Calculated properties

r2SCAN+U gives Fe4W2O9 [C2/c] a net magnetization of 0.00 Bohr magnetons per atom.